Computed values

TiCpCl3 adsorbed on Al-terminated γ-TiAl(110) precovered with 6.6 H per nm², 1.37 nm² cell | rev-vdW-DF2 (remark: the layer rearranges into a lower form than its reference) | smallest bond length between Ti of the adsorbate and Al of the surface 2.88 Å | smallest bond length between Cl of the adsorbate and Al of the surface 2.27 Å | longest Ti–C bond in the adsorbed species 2.42 Å | intra-adsorbate C–C bond length 1.42 Å | longest Ti–Cl bond in the adsorbed species 2.66 Å
Ti(N(CH3)2) adsorbed on Al-terminated Al3Ti(110) precovered with 8.6 C per nm², simulation cell of 1.4 nm² in the surface plane | rev-vdW-DF2 (remark: the surface itself rearranges; the layer rearranges into a lower form than its reference; the layer has a lower arrangement that the search missed; may include a further rebuilding of the surface) | smallest bond length between Ti of the adsorbate and Al of the surface 2.60 Å | minimum Ti-Ti bond length between adsorbate and surface 3.15 Å | smallest bond length between N of the adsorbate and Al of the surface 1.96 Å | Ti-N bond length of the adsorbed species 2.14 Å | C-N bond length of the adsorbed species 1.48 Å